First-principles data

## SnPbSi6C4Ge4 (space group Amm2)
DFT-LDA results
density of states within about 0.4 eV of the Fermi level: 0.246 states/eV per atom

## Co3Ni5Cu2 (space group P3m1), platinum incorporated on the nickel sublattice (Pt_{Ni}) (site 2 of 5), 20% Pt substitution
HSE06 hybrid DFT results
density of states within about 0.4 eV of the Fermi level: 0.373 states/eV per atom
largest spin moment on one atom: 2.171 μB

## Co9PdB4P2 (space group C2/m), distant dopant pair
SOGGA results
density of states within about 0.4 eV of the Fermi level: 0.972 states/eV per atom
spin polarisation near the Fermi level: -18.57 %
net spin moment of the cell: 5.781 μB
largest spin moment on one atom: 0.453 μB

## A15 Mo3Al (space group Pm-3n), Re substituting for Mo, 1 in 24
r2SCAN meta-GGA results
density of states within about 0.4 eV of the Fermi level: 0.441 states/eV per atom

## D019 MoCo3, zinc incorporated on the cobalt sublattice (Zn_{Co}), 1 in every 18 substituted
HSE06 hybrid DFT results
density of states within about 0.4 eV of the Fermi level: 0.533 states/eV per atom
spin polarisation near the Fermi level: 11.79 %
net spin moment of the cell: 29.84 μB
largest spin moment on one atom: 1.930 μB

## ScCu5 (space group P6/mmm)
r2SCAN meta-GGA results
density of states within about 0.4 eV of the Fermi level: 0.538 states/eV per atom

## TiTa3Nb2C3 (space group P3m1), neutral tantalum-site vacancy (V_{Ta}) (site 1 of 3), 36-atom supercell
DFT (PBEsol) results
density of states within about 0.4 eV of the Fermi level: 0.591 states/eV per atom

## ScPdNi4 (space group F-43m), Y substituting for Sc, 1 in 4
r2SCAN meta-GGA results
density of states within about 0.4 eV of the Fermi level: 1.188 states/eV per atom